Simulation summary

LDA gives the P_As defect in CuAu-ordered GaAlAs₂ (substitution level 1/16) (remark: doubtful: it includes the strain energy of another functional's geometry) a substitutional energy of -0.20 eV.